Calculated properties

LAK with a full core hole on r2SCAN geometries run on amorphous In-Ga mixed oxide with a molar In-to-Ga ratio of 2:1, mean spectrum of 8 random O atoms, defect-free, melt-quenched sample 7, broadened by 1 eV, energy scale aligned to the experimental peak of ZnO (remark: not checked against measurements; a learned potential made the glass) finished: O K-edge XAS peak cross-section (1st of 2 peaks) = 0.99 Mb, O K-edge absorption cross section at the 2nd of 2 peaks = 0.68 Mb
r2SCAN molecular dynamics run on initially bare monoclinic HfO2(-111), then modified (added HBr: 10.7 per nm²), recoil ejection of H3O from the surface, kick along the outward normal to the group H3O as a whole, which has no covalent bonds to the surface and whose O lies 1.57 Å below the highest atom, 1.31 nm² cell at 0 K, one trajectory after a recoil of 6.125 eV finished: height gain of the H3O after 6.71 fs = 0.53 angstrom, height gain of the H3O after 13.71 fs = 1.05 angstrom, height gain of the H3O after 20.67 fs = 1.56 angstrom, height gain of the H3O after 27.59 fs = 2.04 angstrom, height gain of the H3O after 34.38 fs = 2.51 angstrom, height gain of the H3O after 42.41 fs = 3.03 angstrom
PBE0-D3(BJ)/SMD//B3LYP-D4 with 12 explicit outer waters run on formation of [Hf(C6H5O3)(OH)5]²⁻ from [Hf(OH)6]²⁻ and C6H6O3 in aqueous solution with release of H2O, ligand, in any protonation state: maltolate (remark: not checked against measurements, and ωB97M-V/SMD's mean absolute error on binding constants is 2.5 log units; a structure keeps a stray imaginary mode) finished: log10 equilibrium constant (25 °C) = 5.5
HSE06 on r2SCAN geometries run on a-In–Ga–Zn–O with cation ratio In:Ga:Zn = 2:3:1, Ga atom (bonded to 4 O; 3.89 Å from the defect) at an O vacancy (charge +2; the missing O was bonded to 1 In, 1 Ga and 1 Zn; nearest metals Zn at 1.7 Å, Ga at 1.9 Å, In at 2.3 Å, Ga at 3.5 Å and Ga at 3.8 Å) (remark: such values missed their lab check; a learned potential made the glass) finished: ⁷¹Ga quadrupole coupling constant (C_Q) = 16.0 MHz
r²SCAN run on a-In–Ga–Zn–O with cation ratio In:Ga:Zn = 5:1:3, Zn atom (bonded to 3 O; 3.88 Å from the defect) at an O vacancy holding one H (charge -1; as H on metal; the missing O was bonded to 2 In, 1 Ga and 1 Zn; nearest metals Ga at 1.8 Å, In at 2.1 Å, In at 2.2 Å, Zn at 2.2 Å and In at 3.5 Å) (remark: such values missed their lab check; a learned potential made the glass; it may ionize in a larger cell; metals trap two of the electrons, and in HSE06 such forms are almost never as stable as charge +1) finished: C_Q (e²qQ/h) of ⁶⁷Zn = 56.1 MHz, quadrupolar asymmetry = 0.41
harmonic transition-state theory on optB88-vdW//rev-vdW-DF2 run on Zr(CH2)–H bond-breaking step Zr(CH3)* → Zr(CH2)* + H* on Al-terminated D023-ZrAl3(110) (remark: the same calculation in rev-vdW-DF2 missed its lab check on barriers; the barrier may be too low, as DFT didn't follow the whole path) finished: decadic logarithm of the forward rate coefficient in s⁻¹ at 200 °C = 2.3, decadic logarithm of the forward rate coefficient in s⁻¹ at 300 °C = 3.8, decadic logarithm of the forward rate coefficient in s⁻¹ at 400 °C = 4.8, log10 of the reverse rate constant in s⁻¹ at 300 °C, per site at unit coverages = 7.0
PBEsol on r2SCAN geometries run on Li atom dissolved interstitially in amorphous HfSiO4, EF at midgap (remark: not checked against measurements; a learned potential made the glass) finished: thermodynamically stable charge state = 1 e
r2SCAN+rVV10//rev-vdW-DF2 run on N2H4 adsorbed on a (111) iridium surface already carrying 1.9 acetylacetonate groups per square nanometer, 1.61 nm² cell, acac: acetylacetonate (remark: the same calculation in rev-vdW-DF2 missed its lab check on clean surfaces) finished: surface binding energy of the adsorbate, Eb (negative if bound) = -1.81 eV
r2SCAN+rVV10 on r2SCAN geometries run on Rh atom dissolved interstitially in amorphous Ta3N5, charge q = +2, EF − E_VBM = Eg/2, mean of the per-cell minimum-energy sites (remark: not checked against measurements; a learned potential made the glass) finished: E_sol (ref. bulk Rh) = -0.40 eV, E_sol (ref. free Rh atom) = -6.19 eV
PBEsol at r2SCAN's lattice run on hexagonal lanthana, nitrogen–vacancy complex (N_O–V_La), charge +2, at a 4-fold site of O, C1 symmetry, local vibrational mode: the 2nd highest of 3, mainly a stretch of O-N (remark: its lab check passed, but had no case like this) finished: ν_harm = 1190 cm⁻¹
r2SCAN ΔSCF on r2SCAN+rVV10 geometries run on bare (-111) surface of monoclinic ZrO2, C atom (in C2F3O2; bonded to 2 O and C) of reacted CF3COOH (split into C2F3O2 (on Zr) and H (on O)), adsorbate coverage of 0.75 per nm² (remark: not checked against measurements; other products may be lower) finished: C 1s chemical shift in the initial-state approximation, referenced to carbon bonded to 2 O and one C in the free CF3COOH molecule = -0.23 eV
PBEsol run on scandium trialuminide (Pm-3m), randomly distributed substitutional Ru on Al sites, concentration 16% on the aluminum sublattice, 12.0 per 100 sites overall finished: g(EF), electronic density of states per atom at the Fermi level = 0.46 states/(eV atom)
ωB97M-V/C-PCM//B3LYP-D4 run on aqueous oxidation of the Si-As bond of SiF3-AsH2 (a cluster model of arsenic-doped silicon) by HO2⁻, stepwise oxidation mechanism, 3 additional explicit waters, etchant concentration 1 mol/L (remark: this method missed its lab check) finished: Gibbs free energy of activation ΔG‡ at 25 °C for the greatest climb from the reactants or any previously reached minimum = 45.7 kJ/mol, per-bond log10 TST rate (rate in s⁻¹) for 1 M etchant at T = 25 °C = 4.8
r2SCAN+rVV10//rev-vdW-DF2 run on CH* on Si-precovered Ni-terminated δ-Ni2Si(100) (cell axes ordered b < a < c, 15.3 Si per nm²), A = 1.05 nm² (remark: the same calculation in rev-vdW-DF2 missed its lab check on clean surfaces) finished: ΔEf [CH4(g)/H2(g) reference] = 0.63 eV, change in adsorbate binding energy from the clean surface (positive = weakened, negative = strengthened) = -0.98 eV
HISS run on interstitial O in amorphous Ga-Zn oxide (Ga:Zn = 2:1) (remark: a learned potential made the glass; not checked against measurements; a lower hop is often missed) finished: standard deviation over sites of the lowest single-hop barrier (charge -2, the spare oxide ion moves on) = 0.41 eV
RPBE + transition-state theory with r2SCAN vibrations run on vacancy on the Nb sublattice at the Nb/Si-terminated (11-20) facet of NbSi2 (C40), bulk-terminated, minimum-surface-energy termination (remark: the same calculation in r2SCAN missed its lab check on pure metals' adatoms; a lower path may exist; may not be converged with the cell's size; this ideal face wouldn't be stable in equilibrium) finished: log10 D of the defect itself, not weighted by its concentration, in cm²/s at 300 °C along [001] = -31.6, log10 of the surface diffusion coefficient for mass transport times layer thickness, δD_s in cm³/s, at 100 °C along [001] for the stoichiometric crystal = -59.1, log10 of the surface diffusion coefficient for mass transport times layer thickness, δD_s in cm³/s, at 300 °C along [001] for the stoichiometric crystal = -41.3, log10 of the surface diffusion coefficient for mass transport times layer thickness, δD_s in cm³/s, at 400 °C along [001] for the stoichiometric crystal = -36.4
r2SCAN+rVV10 run on bare (010) face of beta-Ga2O3, surface Ga atom (bonded to 3 O, and to Cl of the adsorbate; 0.2 Å below the adsorbate-free surface's top heavy atom) beside intact adsorbed HfCl4, adsorbate coverage of 0.73 per nm² (remark: the surface is metastable, as it has a lower form; at best metastable, as a reacted form is lower; a bond of the surface opens) finished: min. Ga-O bond distance = 1.75 angstrom, max. Ga-O bond distance = 1.86 angstrom, length of the Ga-Cl bond to the adsorbed species = 2.42 angstrom
r2SCAN molecular dynamics run on fluorine-modified silicon (100) (starting surface: clean, p(2×2) asymmetric dimers, amount added: 5.1 atoms/nm²), recoil ejection of SiF from the surface, SiF group with 3 Si–Si bonds to the solid and its Si at 1.51 Å below the outermost atom, launched as a whole with 8.243 eV along the outward normal, 1.18 nm² surface cell, T = 0 K, single trajectory finished: surface-normal KE of SiF at 109.4 fs = 0.83 eV, surface-normal KE of SiF at 135.55 fs = 0.59 eV
transition-state theory on r2SCAN+rVV10 run on single Ti atom adsorbed on Nb(100) (remark: this method missed its lab check on barriers; the program warned about an electronic state; functionals disagree on its spin) finished: rate constant k_hop(25 °C) per path, easiest direction = 4700 s⁻¹, rate constant k_hop(100 °C) per path, easiest direction = 300000 s⁻¹, rate constant k_hop(250 °C) per path, easiest direction = 3.5e+07 s⁻¹, rate constant k_hop(400 °C) per path, easiest direction = 4.8e+08 s⁻¹
r2SCAN with HSE06 band edges run on zinc-blende AlP (F-43m), Bi on Al's site finished: zero-phonon line for hole capture in charge state 0 = 1.35 eV, reorganization energy for hole capture by the q = 0 defect = 0.22 eV, mean energy of the phonons coupled to hole capture by a centre of charge 0 = 39 meV, classical barrier height Eb for nonradiative h⁺ capture at q = 0 = 1.50 eV, emission bandwidth at room temperature for hole capture by a center of charge 0 = 0.27 eV
r²SCAN run on polar orthorhombic (Pca21) ZrO2 with Ga on 6.25% of the cation sites and compensating vacancies on 1.56% of the O sites, clamped to the polar phase's (001) plane at 0% biaxial strain, in its own lowest orientation, one quasi-random Zr30Ga2O63 cell (remark: not checked against measurements) finished: shortest edge length of the pseudo-cubic unit cell = 5.062 angstrom, intermediate pseudocubic lattice constant = 5.091 angstrom, max(apc, bpc, cpc) = 5.281 angstrom
HSE06 run on 4H-silicon carbide (P63mc), vacancy–oxygen complex (V_Si–O_i), cubic-like Si lattice site (k), N↑ − N↓ = 1 at charge -1 and 0 at charge -2 (moments in μB), local-minimum but not lowest-energy structure at charge -1 (remark: the same atoms are lower as another defect; such energies were too low in their lab check) finished: classical (Franck-Condon) emission energy for radiative electron capture at charge -1 = 0.16 eV, vertical excitation energy from the defect level to the CBM, initial charge state -2 = 0.95 eV, vertical luminescence energy for valence-band hole capture, initial defect charge -2 = 2.19 eV, optical ionization energy (vertical) for hole detrapping from charge -1 = 2.98 eV
r2SCAN on r2SCAN+rVV10 geometries run on chlorinated α-Al2O3(0001), with 5.1 terminal Cl and 5.1 bridging OH per nm², surface Cl atom (bonded to Hf of the adsorbate; accepting an H bond from O; level with the adsorbate-free surface's top heavy atom) beside the adsorbed product of the step O-H* + Hf(NEtMe)4 → O-Hf(NEtMe)3* + HNEtMe, coverage 0.73 per nm² (remark: the product may have lower forms) finished: ground-state QTAIM charge of Cl = -0.67 e, Bader atomic charge q(Cl) in the core-hole final state, hole charge counted = 0.01 e
B3LYP-D4/C-PCM run on third transition state in the aqueous cleavage of the Si-Sb bond of SiH2(OH)-SbH2 (a cluster model of antimony-doped silicon) by HF2⁻ with NH4⁺, 3 further explicit waters, etchant at 1 mol/L, its parts already together, associative path; at this point: H transfer finished: length of the Si–Sb bond to the leaving group = 4.945 angstrom, magnitude of the imaginary vibrational frequency = 996 cm⁻¹
B3LYP-D4/C-PCM run on fourth transition state in the aqueous cleavage of the Si-N bond of Si(OPO(OH)2)(OH)2-NHSiH3 (a cluster model of nitride in phosphoric acid) by HF with H3PO4, 3 further explicit waters, etchant at 1 mol/L, its parts already together, associative path; at this point: Si-N breaks finished: length of the Si–N bond to the leaving group = 2.462 angstrom, magnitude of the imaginary vibrational frequency = 168 cm⁻¹
r2SCAN+rVV10 run on clean Co(0001), surface Co atom (bonded to 9 Co, and to 2 C of the adsorbate; 0.2 Å above the adsorbate-free surface's top heavy atom; one of 2 alike) beside intact adsorbed benzotriazole, adsorbate coverage of 1.19 per nm² finished: lower end of the Co–Co bond-length range = 2.42 angstrom, max. Co-Co bond distance = 2.59 angstrom, distance from Co to the nearest C atom of the adsorbate = 2.12 angstrom, length of the longest cobalt–carbon bond to the adsorbed species = 2.25 angstrom
RPBE//rev-vdW-DF2 run on the reaction Ti(CH3)2Cp2* → Ti(CH3)Cp2* + CH3* on Si-terminated C54-TiSi2(111) precovered with 13.2 H per nm², 1.82 nm² cell (remark: the layer has a lower arrangement that the search missed; the surface itself rearranges; counts from the reactant's rearranged layer; the top may be too high, as its layer is in a higher form than the reactant's; the search may have missed a lower arrangement of the layer; may include a further rebuilding of the surface; any barrier to entering the layer is left out; only an estimate, as no saddle converged) finished: Ea,app (from the gas-phase reactant) = 1.17 eV
r²SCAN run on antipolar orthorhombic (Pbca) Hf0.5Zr0.5O2 with Na on 6.25% of the cation sites and compensating vacancies on 4.69% of the O sites, stress-free, one quasi-random Hf15Zr15Na2O61 cell (remark: not checked against measurements) finished: shortest edge length of the pseudo-cubic unit cell = 5.025 angstrom, intermediate pseudocubic lattice constant = 5.128 angstrom, max(apc, bpc, cpc) = 5.241 angstrom
RPBE//r2SCAN+rVV10 run on (100) crystal plane of beta-phase ZrF4, as a surface, reaction Zr* + 4 F* + 2 H2O(g) → Zr vacancy + ZrF2(OH)2(g) + 2 HF(g) at a top Zr atom (originally bonded to 6 F), cell area 1.54 nm² (remark: r2SCAN+rVV10 missed its lab check on which materials etch) finished: ΔE_overall per atom removed = 1.81 eV
detailed balance with unit sticking on optB88-vdW//rev-vdW-DF2 run on SiI3OCH3/HfSi(210) (Si termination, lattice parameters b < c < a) (remark: the same calculation in rev-vdW-DF2 missed its lab check on binding energies; an adsorbate has partly split; some starts fell apart, so it may be short-lived) finished: log10 k_des(200 °C) in s⁻¹ = -12.5, log10 k_des(300 °C) in s⁻¹ = -7.4, log10 k_des(400 °C) in s⁻¹ = -3.9
r2SCAN+rVV10 run on bare zinc-blende ZnS(110), N atom (bonded to 2 H and C, and to Zn of the surface; donating an H bond to S) of intact adsorbed aniline, adsorbate coverage of 0.82 per nm² finished: min. N-H bond distance = 1.01 angstrom, max. N-H bond distance = 1.02 angstrom, N-C bond distance = 1.43 angstrom, bond length between adsorbate N and surface Zn = 2.17 angstrom, H···A contact length of the donated hydrogen bond (A = S) = 2.51 angstrom, vertical offset Δz from the highest non-H atom of the pre-adsorption surface = 1.4 angstrom
HSE06-D3(BJ) on r2SCAN+rVV10 geometries run on a bilayer of boron phosphide on WSSe (S-W-Se from the bottom) in AbA Bc stacking, sites lettered from the bottom, anions in capitals, strained to a common lattice (remark: not checked against measurements) finished: electrostatic potential offset between vacuum plateaus (top minus bottom) = 828.6 mV